Co (Fm3̄m), single B-step kink (close-packed step, triangular microfacet) on (111), unreconstructed, from the vicinal (9 11 5) surface with kinks 6.1 Å apart and terraces 7.1 Å wide by r2SCAN+rVV10 on rescaled PBEsol geometries (remark: this method missed its lab check) -> kink energy 148 meV, estimated mean kink–kink distance for noninteracting thermal kinks at T = 25 °C 39 nm, estimated mean kink–kink distance for noninteracting thermal kinks at T = 200 °C 4.9 nm, estimated mean kink–kink distance for noninteracting thermal kinks at T = 400 °C 1.8 nm